{"formula": "HfZrTiN3", "sg": "C2", "case": "C substituting for N (site 2 of 3), 1 in 15", "xc": "PBEsol", "lattice constant a [Å]": 5.449, "lattice constant b [Å]": 9.415, "lattice constant c [Å]": 3.140, "mean distance from the doped site to its 6 nearest neighbours [Å]": 2.204, "change in volume per atom [%]": 0.525}
{"formula": "skutterudite cobalt triantimonide", "case": "ruthenium replacing cobalt, 1 of 8 replaced", "xc": "r²SCAN", "lattice constant a [Å]": 9.092, "mean distance from the doped site to its 6 nearest neighbours [Å]": 2.591, "change in volume per atom [%]": 1.333}
{"formula": "sulvanite-type Cu3TaS4", "sg": "P-43m", "case": "Bi substituting for S, 1 in 16", "xc": "PBEsol", "lattice constant a [Å]": 5.476, "mean distance from the doped site to its 4 nearest neighbours [Å]": 2.709, "change in volume per atom [%]": 1.593}
{"formula": "Ag4In2SnSb", "sg": "Pmm2", "xc": "PBE", "lattice constant a [Å]": 4.532, "lattice constant b [Å]": 6.129, "lattice constant c [Å]": 6.540}
{"formula": "zinc silicon nitride", "sg": "P3m1, trigonal", "xc": "PBE", "lattice constant a [Å]": 3.070, "lattice constant c [Å]": 5.266, "density [g/cm³]": 4.692, "mean distance to the nearest neighbour [Å]": 1.791, "mean distance from Zn to its 4 nearest neighbours [Å]": 1.997}
{"formula": "Hf4Co7Ge6", "sg": "Im-3m", "case": "Al substituting for Co (6-fold site), 1 in 14", "xc": "PBEsol", "lattice constant a [Å]": 7.793, "mean distance from the doped site to its 6 nearest neighbours [Å]": 2.566, "change in volume per atom [%]": 2.154}
{"formula": "CdZnO2", "sg": "P3m1, trigonal", "case": "iron replacing zinc, -0.75% biaxial strain in the (0001) plane (indexed on the ordered cell), 1 in 9", "xc": "PBEsol", "lattice constant a [Å]": 3.354, "lattice constant c [Å]": 5.695, "mean distance from the doped site to its 4 nearest neighbours [Å]": 1.917, "change in volume per atom [%]": 0.312}
{"formula": "Al4N3F3", "sg": "C2, monoclinic", "xc": "PBE", "lattice constant a [Å]": 9.500, "lattice constant b [Å]": 4.640, "lattice constant c [Å]": 5.273, "density [g/cm³]": 3.427, "mean distance to the nearest neighbour [Å]": 1.883, "β of the conventional cell [°]": 120.4}
{"formula": "MgAl3", "sg": "Cmmm, orthorhombic", "case": "silicon replacing aluminum (next to 8 Al and 4 Mg), 1 of 24 replaced", "xc": "PBEsol", "lattice constant a [Å]": 5.841, "lattice constant b [Å]": 8.158, "lattice constant c [Å]": 2.920, "mean distance from the doped site to its 12 nearest neighbours [Å]": 2.894, "change in volume per atom [%]": -0.657}
{"formula": "kesterite CZTSe", "sg": "I-4, tetragonal", "case": "vanadium replacing tin, 1 of 4 replaced", "xc": "PBEsol", "lattice constant a [Å]": 5.632, "lattice constant c [Å]": 11.24, "mean distance from the doped site to its 4 nearest neighbours [Å]": 2.377, "change in volume per atom [%]": -1.989}
{"formula": "K2TaNbO6", "sg": "Fm-3m, cubic", "case": "ruthenium replacing tantalum, 1 of 4 replaced", "xc": "PBE", "lattice constant a [Å]": 8.030, "mean distance from the doped site to its 6 nearest neighbours [Å]": 1.991, "change in volume per atom [%]": -0.897}
{"formula": "tin carbide", "sg": "P63mc, hexagonal", "xc": "PBEsol", "lattice constant a [Å]": 3.556, "lattice constant c [Å]": 11.62}
{"formula": "Ti2N2ClBr", "sg": "R3m", "case": "S substituting for Cl, 1 in 4", "xc": "PBE+D3(BJ)", "lattice constant a [Å]": 3.388, "lattice constant c [Å]": 27.43, "mean distance from the doped site to its 6 nearest neighbours [Å]": 2.684, "change in volume per atom [%]": -1.010}
{"formula": "Fe3Co2Ni3", "sg": "P-4m2, tetragonal", "xc": "PBEsol", "lattice constant a [Å]": 3.460, "lattice constant c [Å]": 7.150}
{"formula": "Hf2Zr2N3", "sg": "R3m, rhombohedral", "xc": "PBEsol", "lattice constant a [Å]": 3.193, "lattice constant c [Å]": 31.49}
{"formula": "SnSiO4", "sg": "C2221", "xc": "PBEsol", "lattice constant a [Å]": 7.184, "lattice constant b [Å]": 7.211, "lattice constant c [Å]": 7.471, "density [g/cm³]": 3.618, "mean distance to the nearest neighbour [Å]": 1.684}